[CHGNet 0.3.0 (machine-learned potential)] full-Heusler FeCo₂Si, (110) surface, film thickness 7.8 Å: surface energy = 0.99 J/m2
[SevenNet-l3i5+D3(BJ) (machine-learned potential)] wolframite-type scandium tantalate (No. 13), (001) surface, film thickness 7.7 Å: surface energy = 1.65 J/m2
[DFT-LDA] ScInN₂ (No. 141), (001) surface, film thickness 4.5 Å: surface energy = 1.21 J/m2
[r2SCAN+rVV10] niobia (No. 59), (010) surface, film thickness 12.9 Å: surface energy = 0.95 J/m2
[DFT-LDA] PtCu (No. 166), (10-11) surface, film thickness 9.2 Å: surface energy = 2.21 J/m2
[r2SCAN+D3(BJ)-ATM] KCaCO₃F (No. 187), (11-20) surface, film thickness 7.7 Å: surface energy = 0.63 J/m2
[DFT (PBE)] SnIrO₄ (No. 109), (110) surface, film thickness 9.3 Å (remark: doubtful: it includes the strain energy of another functional's geometry): surface energy = 1.28 J/m2
[DFT (PBEsol)] CoCuSi₄ (No. 166), (11-20) surface, film thickness 5.8 Å: surface energy = 1.46 J/m2
[DFT (PBE)] TaW2Mo (Cmm2), (010) surface, 11.3 Å film (remark: doubtful: it includes the strain energy of another functional's geometry): surface energy = 2.91 J/m2
[DFT (PBEsol)] Ti₂InN₃ (No. 164), (10-10) surface, film thickness 8.0 Å: surface energy = 1.66 J/m2
[PET-OMAD-S (machine-learned potential)] Hg₅STe₄ (No. 44), (100) surface, film thickness 9.1 Å: surface energy = 0.14 J/m2
[WC] MnP-type nickel monosilicide, (100) surface, film thickness 10.3 Å (remark: doubtful: it includes the strain energy of another functional's geometry): surface energy = 2.55 J/m2
[r2SCAN+rVV10] o-hafnium dioxide (No. 29), (100) surface, film thickness 10.5 Å (remark: doubtful: it includes the strain energy of another functional's geometry): surface energy = 1.87 J/m2
[PET-MAD-S 1.6 (machine-learned potential)] δ-titanium dihydride, (110) surface, film thickness 14.1 Å: surface energy = 1.55 J/m2
[MACE-MPA-0 (machine-learned potential)] CaBGeP (P4/nmm), (100) surface, 6.0 Å film: surface energy = 0.63 J/m2
[PET-OMAD-S (machine-learned potential)] LaCu₂Si₂ (No. 139), (100) surface, film thickness 8.2 Å: surface energy = 1.34 J/m2
[DFT-LDA] CaFI (No. 194), (11-20) surface, film thickness 5.5 Å (remark: doubtful: it includes the strain energy of another functional's geometry): surface energy = 0.21 J/m2
[DFT-LDA] rhombohedral bismuth, (0001) surface, film thickness 7.8 Å (remark: doubtful: it includes the strain energy of another functional's geometry): surface energy = 0.31 J/m2 [measured: Bi (phase not stated): mean surface energy = 0.501 J/m² (509 to 518 K)]
[DFT (PBE)] CSi₂N₄ (No. 11), (010) surface, film thickness 4.1 Å (remark: doubtful: it includes the strain energy of another functional's geometry): surface energy = 1.90 J/m2
[r2SCAN meta-GGA] LaScAl2O6 (Imm2), (100) surface, 10.7 Å film (remark: doubtful: the cells may differ in a second way, such as a distortion that only some of them made, so their differences needn't come from the stated change): surface energy = 1.32 J/m2
[DFT (PBEsol)] Zn₅S₄Se (No. 44), (100) surface, film thickness 7.7 Å: surface energy = 0.50 J/m2
[MACE-MPA-0 (machine-learned potential)] AlB2-type LuB2 (P6/mmm), (11-20) surface, 11.3 Å film: surface energy = 2.52 J/m2
[AM05] Cd₂ZnTe₃ (No. 156), (11-20) surface, film thickness 9.1 Å (remark: doubtful: it includes the strain energy of another functional's geometry): surface energy = 0.22 J/m2
[PET-OMat-S (machine-learned potential)] V₂CP MAX phase (No. 194), (11-20) surface, film thickness 4.6 Å: surface energy = 2.36 J/m2